{"compound": "W2Mo2S5Se3", "space_group": "P3m1", "system": "+1.2% biaxial strain in the (0001) plane", "method": "GFN1-xTB (tight binding)", "remark": "doubtful: it relaxed to a cell whose proportions differ from the given one's by over 8%", "strain energy per atom [meV/atom]": 3.205, "avg. in-plane stress (+ = tension) [GPa]": 2.305}
{"compound": "trigonal C1 Ga2 S1", "space_group": "P3m1, No. 156", "system": "+1.2% biaxial strain in the (10-10) plane", "method": "PET-MAD-S 1.6 (machine-learned potential)", "strain energy per atom [meV/atom]": 2.929, "avg. in-plane stress (+ = tension) [GPa]": 2.311}
{"compound": "monoclinic Ge2 Sb2 Te5", "space_group": "Cm, No. 8", "system": "+2.4% uniaxial strain along [010]", "method": "SevenNet-0 (machine-learned potential)", "strain energy per atom [meV/atom]": 5.159, "uniaxial tensile stress (negative in compression) [GPa]": 2.056}
{"compound": "tetragonal Cu1 I1", "space_group": "P4/nmm, No. 129", "system": "-2% uniaxial strain along [110]", "method": "PET-OMAD-S+D3(BJ) (machine-learned potential)", "strain energy per atom [meV/atom]": 0.574, "uniaxial tensile stress (negative in compression) [GPa]": -0.401}
{"compound": "rhombohedral ordered NaCl0.5Br0.5", "space_group": "R-3m, No. 166", "system": "-1% biaxial strain in the (10-10) plane", "method": "PBE+D3(BJ)", "strain energy per atom [meV/atom]": 0.696, "avg. in-plane stress (+ = tension) [GPa]": -0.480}
{"compound": "tetragonal Al1 Zr2", "space_group": "I4/mcm, No. 140", "system": "+0.8% biaxial strain in the (001) plane", "method": "EAM (force field)", "strain energy per atom [meV/atom]": 0.749, "avg. in-plane stress (+ = tension) [GPa]": 0.699}
{"compound": "MnNi3", "space_group": "P4/mmm", "system": "+1.6% uniaxial strain along [001], other dimensions held", "method": "MEAM (force field)", "strain energy per atom [meV/atom]": 2.044, "uniaxial tensile stress (negative in compression) [GPa]": 3.577}
{"compound": "chalcopyrite CuAlSe2", "system": "+1.5% biaxial strain in the (001) plane", "method": "PBEsol", "strain energy per atom [meV/atom]": 2.270, "avg. in-plane stress (+ = tension) [GPa]": 1.150}
{"compound": "monoclinic Al2 Mg3 N4", "space_group": "C2/c, No. 15", "system": "+1.5% uniaxial strain along [001]", "method": "PBE", "strain energy per atom [meV/atom]": 0.886, "uniaxial tensile stress (negative in compression) [GPa]": 2.035}
{"compound": "orthorhombic O6 Pb2 Ti1 Zr1", "space_group": "Pmm2, No. 25", "system": "+1% biaxial strain in the (001) plane, other dimensions held", "method": "MACE-MPA-0 (machine-learned potential)", "remark": "doubtful: it relaxed to a cell whose proportions differ from the given one's by over 8%", "strain energy per atom [meV/atom]": 2.280, "avg. in-plane stress (+ = tension) [GPa]": 2.430}
{"compound": "Hf2TiCN2", "space_group": "I4mm", "system": "-0.5% biaxial strain in the (001) plane", "method": "MACE-MPA-0 (machine-learned potential)", "strain energy per atom [meV/atom]": 1.074, "avg. in-plane stress (+ = tension) [GPa]": -3.095}
{"compound": "Hf3Se5Te", "system": "sheet, -1.6% uniaxial strain along a shortest lattice vector", "method": "PBE", "strain energy per atom [meV/atom]": 2.211, "σ_2D (uniaxial, tensile positive) [N/m]": -1.034}
{"compound": "Bi1 Sb1 Te3", "system": "2D form, +2% biaxial strain in its plane", "method": "LDA", "strain energy per atom [meV/atom]": 5.718, "average in-plane stress (tensile positive) [N/m]": 1.452}
{"compound": "orthorhombic Ag1 W6", "space_group": "Fmmm, No. 69", "system": "+1.6% biaxial strain in the (100) plane, other dimensions held", "method": "PBE", "remark": "doubtful", "strain energy per atom [meV/atom]": 13.80}
{"compound": "monoclinic O6 V2 Zn1", "space_group": "C2, No. 5", "system": "+2.25% biaxial strain in the (001) plane", "method": "PBE0", "remark": "doubtful: it includes the strain energy of another functional's geometry", "strain energy per atom [meV/atom]": 0.482}
{"compound": "orthorhombic Al2 Ni3 Pt3", "space_group": "Pmmm, No. 47", "system": "+2.4% biaxial strain in the (001) plane, other dimensions held", "method": "EAM (force field)", "strain energy per atom [meV/atom]": 17.08, "avg. in-plane stress (+ = tension) [GPa]": 8.170}